First-principles data

Task: estimate the r2SCAN+rVV10 result for the reaction O(surface) + Cl2(g) → 2 Cl(surface) + 1/2 O2(g) on initially clean amorphous HfO2 with 0.8 O atoms per nm² each replaced by 2 Cl (1.20 nm² cell) (remark: not checked against measurements; one patch of a glass that a learned potential made).
Answer: ΔEr averaged over coverage from 0 to this value -2.30 eV

Q: What does RPBE//r2SCAN+rVV10 give for the reaction HCl(g) → Cl(surface) + 1/2 H2(g) on initially bare Al(110), after adsorbing 17.8 Cl per nm² (0.90 nm² cell) (remark: r2SCAN+rVV10 missed its lab check; a rebuilt layer, which a real surface needn't reach)?
A: The ΔEr averaged over coverage from 0 to this value is -0.95 eV.

Task: estimate the RPBE//r2SCAN+rVV10 result for the reaction H(surface) + 1/2 Br2(g) → Br(surface) + 1/2 H2(g) on mixed H/Br-terminated Si(111), made from the one-H-per-top-Si-atom surface by replacing 7.8 H per nm² with Br (1.15 nm² cell) (remark: r2SCAN+rVV10 missed its lab check on metals).
Answer: ΔEr averaged over coverage from 0 to this value -0.95 eV